Calculated properties

According to r2SCAN+rVV10, TiAs2S5 (#5) has a layer exfoliation energy of 21.1 meV/Å^2.
According to r2SCAN+rVV10, Na2AgTaS4 (I-4) has a formation energy of -1.0 eV atom⁻¹.
According to r2SCAN+U, Rb2UCl4F2 (#12) (remark: the magnetic order is undecided) has a net magnetization of 0.2 μB per atom.
At the r²SCAN level, NaLaRe2O6 (Pmn21) shows a theoretical direct band gap of 1.40 eV.
At the r²SCAN level, Ra2LaBiO6 (#148) shows a V/N of 18 Å³/atom.
At the GGA-PBE level, Bi2AlS2Cl5 (#2) shows a formation energy of -1.0 eV atom⁻¹.
At the r²SCAN level, CrNbVO6 (#102) shows a largest site-resolved magnetic moment of 2.34 μB, a magnetic polarization J of 0.50 T and an energetic preference for ferromagnetism over the lowest-lying alternative ordering of 13 meV per magnetic atom.
According to r²SCAN, Mn2Fe3Ni9P7 (#174) has a formation energy of -0.5 eV atom⁻¹.
At the r²SCAN level, ScNiPb (#189) shows a density of 9.32 g/cm³, an E_coh per atom of 4.25 eV atom⁻¹ and a DOS at the Fermi level of 0.29 per eV per atom.
At the r²SCAN level, ZrIn3 (Pm-3m) shows a formation energy of -0.3 eV atom⁻¹.
According to GGA-PBE, BaMgF4 (barium magnesium fluoride) (#36) has a formation energy of -3.7 eV atom⁻¹.
At the r²SCAN level, GdNiP (#194) shows a largest site-resolved magnetic moment of 7.12 μB, a magnetic polarization J of 1.64 T, a magnitude of the spin polarization at the Fermi level of 39 % and an energetic preference for ferromagnetism over the lowest-lying alternative ordering of 39 meV per magnetic atom.
At the r2SCAN+rVV10 level, NbReO4Br4 (#5) shows a layer exfoliation energy of 14.3 meV/Å^2 and an EA of the isolated monolayer of 6.18 eV.
According to r²SCAN, Ce2Pt3Si5 (#72) has a net magnetization of 0.0 μB per atom.
At the r²SCAN level, Sr2CoN2 (#139) shows a density of 4.70 g/cm³ and an E_coh per atom of 4.26 eV atom⁻¹.
At the r²SCAN level, TiFe7 (#229) shows a density of 7.58 g/cm³, an energy relative to competing phases of 25 meV per atom, an E_coh per atom of 4.72 eV atom⁻¹ and a DOS at the Fermi level of 0.75 per eV per atom.
According to r2SCAN+U, PbCo(SeO3)2 (#4) has a net magnetization of 0.0 μB per atom.
At the GGA-PBE level, BaMgPd (#62) shows a shear modulus of 15 GPa and a Young's modulus E of 38 GPa.
At the HSE level, Sr2MgO2Cl2 (#139) shows a formation energy of -2.7 eV atom⁻¹.
According to r2SCAN+rVV10, CsTl2ScCl6 (#216) has a theoretical energy gap of 3.2 eV.
At the r²SCAN level, AlP (aluminum phosphide) (#136) shows a theoretical energy gap of 2.2 eV. Measurements on AlP (zincblende, F-43m) find a band gap of 2.45 eV (298 K, indirect).
According to the Bethe-Salpeter equation (on r2SCAN's bands), BaPb2TeO6 (#148) has a Bethe-Salpeter binding energy Eb of the first singlet exciton of 0.366 eV.
At the r2SCAN+rVV10 level, ScBe3P3 (P63/mmc) shows a formation energy of -0.7 eV atom⁻¹.
At the r2SCAN+D4 level, Ge2SbAsTe5 (P3m1) shows a V/N of 29 Å³/atom.
According to r2SCAN+rVV10, KH2SCl (#51) has a V/N of 22 Å³/atom.
At the r2SCAN+rVV10 level, ordered NbI3.25Br0.75 (#1) shows a V/N of 35 Å³/atom.
According to r2SCAN+U, La3FeO5 (#186) has a density of 5.80 g/cm³ and an energy relative to competing phases of 128 meV per atom.
According to GGA-PBE, CsNdTe2 (#166) has a formation energy of -1.4 eV atom⁻¹.
According to r²SCAN, NaMnSb (#129) has a formation energy of -0.5 eV atom⁻¹.
According to HSE, BaCuThPS2 (Cmcm) has a net magnetization of 0.0 μB per atom.
At the r²SCAN level, Mg3CuAu2In3 (#189) shows a formation energy of -0.3 eV atom⁻¹.
According to r2SCAN+rVV10, CdVO3Cl (#12) has a shear modulus of 37 GPa and a Young's modulus E of 97 GPa.